## Mn2NiPtSb2 (R3m, rhombohedral)
r2SCAN meta-GGA results
intraband plasma frequency: 4.84 eV
rms electron group velocity at E_F: 7.32 ×10⁵ m/s
ρ_0 × λ: 16.2 ×10⁻¹⁶ Ω m²
smallest principal plasma frequency: 4.45 eV
maximum plasma frequency: 5.02 eV
ρ_0λ along the best axis: 15.0 ×10⁻¹⁶ Ω m²

## Ca2Rh3IrP4 (P-4m2)
r2SCAN meta-GGA results
intraband plasma frequency: 3.97 eV
rms electron group velocity at E_F: 5.51 ×10⁵ m/s
ρ_0 × λ: 18.1 ×10⁻¹⁶ Ω m²
smallest principal plasma frequency: 1.73 eV
maximum plasma frequency: 4.71 eV
ρ_0λ along the best axis: 12.9 ×10⁻¹⁶ Ω m²

## MgPt14Ti (P4/mmm, tetragonal)
r2SCAN meta-GGA results
intraband plasma frequency: 4.43 eV
rms electron group velocity at E_F: 3.23 ×10⁵ m/s
ρ_0 × λ: 9.11 ×10⁻¹⁶ Ω m²
smallest principal plasma frequency: 3.93 eV
maximum plasma frequency: 4.67 eV
ρ_0λ along the best axis: 8.66 ×10⁻¹⁶ Ω m²

## Sr2Pt4InGa3 (P-4m2)
r2SCAN meta-GGA results
intraband plasma frequency: 4.71 eV
rms electron group velocity at E_F: 6.33 ×10⁵ m/s
ρ_0 × λ: 14.6 ×10⁻¹⁶ Ω m²
smallest principal plasma frequency: 3.41 eV
maximum plasma frequency: 5.24 eV
ρ_0λ along the best axis: 11.5 ×10⁻¹⁶ Ω m²

## ordered Hf0.25Zr0.75Mo2 (R3m, rhombohedral)
r2SCAN meta-GGA results
intraband plasma frequency: 4.90 eV
rms electron group velocity at E_F: 5.83 ×10⁵ m/s
ρ_0 × λ: 12.7 ×10⁻¹⁶ Ω m²
smallest principal plasma frequency: 4.63 eV
maximum plasma frequency: 5.03 eV
ρ_0λ along the best axis: 12.1 ×10⁻¹⁶ Ω m²

## Mo4SiZr9 (P63/mmc, hexagonal)
r2SCAN meta-GGA results
intraband plasma frequency: 1.82 eV
rms electron group velocity at E_F: 1.84 ×10⁵ m/s
ρ_0 × λ: 30.5 ×10⁻¹⁶ Ω m²
smallest principal plasma frequency: 1.41 eV
maximum plasma frequency: 2.43 eV
ρ_0λ along the best axis: 18.6 ×10⁻¹⁶ Ω m²

## GaNi5P2 (Immm, orthorhombic)
r2SCAN meta-GGA results
intraband plasma frequency: 4.56 eV
rms electron group velocity at E_F: 4.14 ×10⁵ m/s
ρ_0 × λ: 10.7 ×10⁻¹⁶ Ω m²
smallest principal plasma frequency: 3.88 eV
maximum plasma frequency: 5.34 eV
ρ_0λ along the best axis: 8.28 ×10⁻¹⁶ Ω m²

## La2Au3Al4Si2 (Cmmm)
r2SCAN meta-GGA results
intraband plasma frequency: 4.17 eV
rms electron group velocity at E_F: 6.15 ×10⁵ m/s
ρ_0 × λ: 18.8 ×10⁻¹⁶ Ω m²
smallest principal plasma frequency: 2.84 eV
maximum plasma frequency: 4.80 eV
ρ_0λ along the best axis: 15.0 ×10⁻¹⁶ Ω m²